Formula	Space group	System	Method	Remark	Threshold H ion energy for any lasting displacement damage [eV]	Threshold He ion energy for any lasting displacement damage [eV]	Threshold B ion energy for any lasting displacement damage [eV]	Threshold F ion energy for any lasting displacement damage [eV]	Threshold Ar ion energy for any lasting displacement damage [eV]	Threshold As ion energy for any lasting displacement damage [eV]
silicon	Fd-3m, #227	primary knock-on silicon atom, bonded to 4 Si, 144-atom cell at 0 K, kicked along [-1 -0.52 -0.09], 43° from pointing at a bonded neighbour, on a line that passes 1.2 Å from the Si atom 3.7 Å ahead	r2SCAN molecular dynamics	not checked against measurements; may be too low, as the damage wasn't relaxed; from the kinematics of one head-on collision with a free atom	256	78.3	42.6	35.5	35.3	43.1
aluminum oxide	-	primary knock-on oxygen atom, corundum structure, bonded to 4 Al, 190-atom cell at 0 K, kicked along [-0.77 -0.23 1 0.05], 53° from pointing at a bonded neighbour, on a line that passes 0.6 Å from the O atom 2.5 Å ahead	r2SCAN molecular dynamics	this method missed its lab check in oxides; from the kinematics of one head-on collision with a free atom	106	37.0	24.6	23.9	29.0	40.9
ordered Si0.5Ge0.5	F-43m, #216	primary knock-on silicon atom, bonded to 4 Ge, 144-atom cell at 0 K, kicked along [1 1 0.17], 28° from pointing at a bonded neighbour, on a line that passes 0.5 Å from the Si atom 3.9 Å ahead	r2SCAN molecular dynamics	not checked against measurements; may depend on the cell's size, as an interstitial ended nearer an image of its vacancy; from the kinematics of one head-on collision with a free atom	161	49.5	26.9	22.4	22.3	27.2